DFT results

At the DFT-r2SCAN level, Be diffusing by the vacancy mechanism in TiC (space group Fm-3m) (on C's site, paired with a vacancy of C, rich limits set by the pure elements or spontaneous vacancies, ignoring other compounds) (remark: this method missed its lab check; diffusion in real samples may be far faster) shows an activation energy of diffusion with equilibrium vacancies (Ti-rich) of 1.97 eV and an activation energy of diffusion with equilibrium vacancies (C-rich) of 2.77 eV.

According to DFT-r2SCAN, a Zn atom (bonded to 4 O; 3.23 Å from the defect) at an O vacancy (charge 0; the missing O was bonded to 1 Ga and 2 Zn; nearest metals Ga at 1.5 Å, Zn at 1.5 Å, Zn at 2.2 Å, Zn at 3.2 Å and Zn at 3.6 Å) in amorphous oxide of Ga and Zn in the atomic ratio 1:5 (remark: not checked against measurements; a learned potential made the glass; with the core hole its sign may differ) has an initial-state Zn 1s binding-energy shift (relative to its element's mean in the defect-free film) of -0.56 eV and an initial-state Zn 1s binding-energy shift (relative to the same atom without the defect) of 0.01 eV.

At the PBEsol ΔSCF on r²SCAN+rVV10 geometries level, a surface Si atom (bonded to 4 Ni and Si, and to O of the adsorbate; level with the adsorbate-free surface's top heavy atom) beside intact adsorbed SiMe3(OH) on pristine NiSi(010) in the Pnma setting with b as the smallest lattice parameter (coverage 0.89 per nm²) (remark: its lab check passed, but had no case like this; the thin slab distorts; the surface is metastable, as it has a lower form) shows a core-level Si 2p3/2 binding energy (from the Fermi level, calibrated to one measured line) of 100.21 eV and a core-level Si 2p3/2 binding-energy shift (relative to the substrate's own line) of 0.45 eV.

At the ωB97X-D3(BJ) level, the gas-phase Rh(C2H4)2(acac) + HBr oxidative addition yielding RhH(C2H4)2(acac)Br (acac: acetylacetonate) shows a reaction entropy at 298 K and 1 bar of -130.3 J/(mol K) and a zero-point contribution to the reaction enthalpy of 9.7 kJ/mol.